{"compound": "MgCdTe2", "space_group": "I-42d", "method": "r2SCAN+rVV10", "average Bader charge of Mg [e]": 1.60, "average Bader charge of Cd [e]": 0.62, "average Bader charge of Te [e]": -1.11}
{"compound": "Mg₄Ba₂Ge₃Si", "space_group": "P4̄m2", "method": "r2SCAN meta-GGA", "Re(ε) at 633 nm": 10, "imaginary permittivity ε″ at 633 nm": 9.6}